Calculated properties

When Li2PrGaS4 in I-42m (carriers: electrons) is calculated with PBEsol, with the gap widened to HSE06's (remark: 4f levels left out), the optical dielectric constant ε∞ with the gap opened to match HSE06 is 5.7 and the static dielectric constant with the band gap corrected to the HSE06 value is 17.7.

We ran r2SCAN meta-GGA on the (100) surface plane of rock-salt LaN in No. 225 and found that its E_surf is 0.60 J m⁻².

When Be₃Sn₂P₄Se in No. 1 is calculated with r2SCAN meta-GGA, the G is 53 GPa and the Young's modulus is 130 GPa.

When RaSn₂ intermetallic in No. 164 is calculated with HSE06 with spin-orbit coupling, the Weyl node separation (nodes closest to EF, HSE06) is 0.00 Å⁻¹ and the log10 of the conduction electron concentration in cm⁻³ at 300 K (HSE06) is 18.6.